PBEsol predicts that cubic BaZrO3 in Pm-3m has a wavenumber of the lowest-lying optical phonon at the Brillouin zone centre (negative if imaginary) of 88.52 cm-1.